At the PET-OMat-S (machine-learned potential) level, ZrPtGe in F-43m (remark: without LO-TO splitting) shows a highest Γ-point phonon frequency of 200 1/cm.